Calculated properties

SevenNet-l3i5 (machine-learned potential) gives K2CuCoH6 in P-3m1 (remark: without LO-TO splitting) a highest zone-center phonon frequency of 1480 cm-1.
PBEsol+DMFT gives V_Ni× in NiAg2Al3 in P-6m2 (24-atom supercell) a largest lasting moment of a d shell in the paramagnet of 0.036 μB and a largest instantaneous moment of a d shell of 0.934 μB.
DFT (PBEsol) predicts that Ca2TaIr4Si3 in P-4m2 has a density of states within about 0.4 eV of the Fermi level of 0.509 states/eV per atom.
HISS gives a Ba2Rh(11-20) slab in P-3m1 (film 8.8 angstroms in thickness) a calculated band gap of 0.00 eV.
HISS predicts that TaZn3 in P63/mmc has a density of states within about 0.4 eV of the Fermi level of 0.248 states/eV per atom.
DFT (r2SCAN) gives Ba9LaAu4Bi2 in C2/m (intermediate pair configuration) a lattice constant a of 12.80 Å, a lattice constant b of 15.20 Å, a lattice constant c of 12.76 Å and a shortest distance between the two La atoms of 6.403 Å.
hybrid DFT (HSE06) gives Au_Pt (site 4 of 4) in Pt9CuSn2 in P4/mmm (1 out of 18) a density of states within about 0.4 eV of the Fermi level of 0.513 states/eV per atom.
HSE12s predicts that V_Al× in ordered ZrPdAgIn0.5Al0.5 in P-4m2 (32-atom supercell) has a density of states within about 0.4 eV of the Fermi level of 0.378 states/eV per atom.